DFT results

Crystal; Space group; System; Theory; Remark; Ionization potential (IP) [eV]; experiment
SrSnS2(110) surface; Pmn2_1; 11.7 Å thin film; hybrid DFT (HSE06); -; 3.34; -
RbKNaSb(110) surface; F-43m; 14.4 Å thin film; WC; -; 2.21; -
AgMnO2(010) surface; C2/m; 8.6 Å thin film; vdW-DF-C09; not the ground state; 4.00; -
Cu2CrS4; -; ultrathin sheet; r2SCAN-L; -; 5.48; -
B2PSb; R3m; (11-20) surface, 6.9 Å film; hybrid DFT (HSE06); -; 5.52; -
InAl4As3Sb2(100) surface; Imm2; 8.4 Å thin film; PBEsol+D3; -; 4.78; -
Sr6S5Se; C2/m; (010) surface, 12.7 Å film; DFT (r2SCAN); -; 4.22; -
ZnO (zinc monoxide); Pnma; (001) surface, 10.4 Å thin film; DFT (r2SCAN); -; 5.44; ZnO (P63mc): ionisation energy = 8 eV (approximate)
Tl2Cu2HfSe4(010) surface; C2/m; 5.8 Å thin film; DFT (r2SCAN); -; 4.52; -
CsOsNO3(010) surface; Pnma; 10.9 Å thin film; DFT (r2SCAN); -; 7.11; -
NbO2I; -; ultrathin sheet; hybrid DFT (HSE06); -; 6.31; -
BaTiV2O8(110) surface; C2/m; 14.1 Å thin film; hybrid DFT (HSE06); -; 5.83; -
paramontroseite vanadium(IV) oxide(100) surface; -; 9.3 Å thin film; hybrid DFT (HSE06); -; 6.97; -
MgTlO6I(11-20) surface; P312; 10.4 Å thin film; DFT (r2SCAN); -; 7.91; -
MoZnInF6(11-20) surface; P312; 11.0 Å thin film; DFT (r2SCAN); -; 5.20; -
Cu2O (red copper oxide); Cmcm; (100) surface, 11.0 Å thin film; HSE12s; -; 6.30; Cu2O (Pn-3m): ionisation energy = 5.15 eV (photoemission threshold)